Crystal, Space group, Case, Method, Defect formation enthalpy ΔH_f [eV]
GaAl3As4, #156, "neutral arsenic vacancy (site 4 of 8), pure-element reservoirs, 64-atom supercell", PET-OMat-S (machine-learned potential), 3.51